First-principles data

## Na2AuSn3 intermetallic (P6_3/mmc)
r²SCAN results
number of electrons in occupied 5d states per Au atom: 9.7
band center ε_5d − E_F of occupied Au states: -4.81 eV
number of electrons in occupied 5s states per Sn atom: 1.5
band center ε_5s − E_F of occupied Sn states: -7.70 eV
number of electrons in occupied 5p states per Sn atom: 2.9
band center ε_5p − E_F of occupied Sn states: -3.01 eV

## CsRbReO4 (cesium rubidium rhenium oxide) (I-4)
r²SCAN+rVV10 results
DOS effective mass m_d* of the conduction band: 4.2 mₑ
effective conduction band density of states (300 K): 2.2e+20 cm⁻³
ΔE to next CB (same spin): 0.33 eV
density of states effective mass of holes: 26 mₑ
N_V (300 K): 3.3e+21 cm⁻³

## La2CoF8 (C2/m)
r²SCAN+U results
stiffness coefficient c11: 159 GPa
stiffness coefficient c12: 29.6 GPa
stiffness coefficient c13: 71.1 GPa
stiffness coefficient c22: 172 GPa
stiffness coefficient c23: 55.3 GPa
stiffness coefficient c33: 116 GPa

## Mn2ZrTe4 (manganese zirconium telluride) (C2/m)
r²SCAN + spin-orbit coupling results
magnetocrystalline anisotropy coefficient: 1.93 MJ/m³
magnetocrystalline anisotropy (MCA): 1.1 meV per magnetic atom